DFT results

r2SCAN+rVV10 predicts that C2H6N4O (space group P21/c) (remark: without LO-TO splitting) has a highest optical phonon frequency at Γ of 3595 cm-1. r2SCAN+rVV10 gives C6H4Cl2CuN2S (space group P21/m) (remark: without LO-TO splitting) a highest optical phonon frequency at Γ of 3233 cm-1. r2SCAN+rVV10 gives K2B2Se7 (space group C2/c) (remark: without LO-TO splitting) a highest optical phonon frequency at Γ of 669 cm-1. DFT (r2SCAN) gives LiNdP4O12 (space group C2/c) (remark: without LO-TO splitting) a highest optical phonon frequency at Γ of 1316 cm-1. DFT (r2SCAN) predicts that Ba2B10O17 (space group P-1) (remark: without LO-TO splitting) has a highest optical phonon frequency at Γ of 1464 cm-1. r2SCAN+rVV10 predicts that TlErSe2 (space group R-3m) (remark: without LO-TO splitting) has a highest optical phonon frequency at Γ of 169 cm-1. r2SCAN+rVV10 gives Cu2CdGeTe2Se2 (space group Fmm2) (remark: without LO-TO splitting) a highest optical phonon frequency at Γ of 246 cm-1. DFT (r2SCAN) predicts that TiRuTe (space group F-43m) (remark: without LO-TO splitting) has a highest optical phonon frequency at Γ of 232 cm-1. DFT (r2SCAN) gives CdAl4P4Se (space group R3m) (remark: without LO-TO splitting) a highest optical phonon frequency at Γ of 461 cm-1. DFT (r2SCAN) predicts that SrCa3Sn2 (space group Pmc21) (remark: without LO-TO splitting) has a highest optical phonon frequency at Γ of 204 cm-1. DFT (r2SCAN) gives Nb3B2 (space group P4/mbm) (remark: without LO-TO splitting) a highest optical phonon frequency at Γ of 648 cm-1. DFT (r2SCAN) gives K2SrZn2O4 (space group C2/m) (remark: without LO-TO splitting) a highest optical phonon frequency at Γ of 560 cm-1.